Task: estimate the r2SCAN meta-GGA result for a Si dangling bond (backed by three C) with N in place of the Si near the interface of nitrided SiO2 on the polar faces of 4H-SiC (interface 1 of nitrided SiO2 on Si-face 4H-SiC (0001), 0.7 Å into the 4H-SiC) (remark: one site in one model; one charge is only metastable; the same calculation in HSE06 missed its lab check).
Answer: (+2/+1) charge transition level above the VBM of 4H-SiC -0.39 eV and (-1/-2) charge transition level above the VBM of 4H-SiC 2.93 eV